At the HSE06-D3(BJ)//r2SCAN+rVV10 level, MoOCl4 adsorbed on a full inhibitor layer of butylphosphonic acid (bound by BuPO3H2 + OH* → PC4H10O3* + H2O; 3.4 per nm²) on amorphous SiO2 surface with an OH density of 4.1 nm⁻² (1.45 nm² surface unit cell) (remark: not checked against measurements; one patch of a glass that a learned potential made; the slab has a lower form) shows a molecular adsorption energy (negative if bound) of -0.96 eV.